Task: estimate the DFT-HSE06 result for Cr on Al's site in alpha-Al2O3 in R-3c (charge 0, spin 3/2, about C3 symmetry, nucleus: Al with 6 O at 1.84 to 1.98 Å, 3.26 Å from the atom with the most spin, mean of 3 alike).
Answer: ²⁷Al CQ 2.20 MHz, asymmetry of the EFG tensor 0.58, ∫(ρ↑ − ρ↓) dV over the atom's Voronoi cell 0.002 electrons, s-orbital spin population in the atom's PAW sphere 0.001 electrons, PAW-sphere p spin population of the atom 0.001 electrons and d-projected spin magnetization within the atom's PAW sphere 0.001 electrons

Task: estimate the r2SCAN on HSE06 geometries result for substitutional Si on the N site in 2H-AlN (charge +2, spin 3/2, about C3v symmetry, nucleus: Al with 3 N at 1.84 Å and 1 Si at 2.39 Å, 2.39 Å from the atom with the most spin, mean of 3 alike).
Answer: ²⁷Al CQ 15.1 MHz and ∫(ρ↑ − ρ↓) dV over the atom's Voronoi cell 0.155 electrons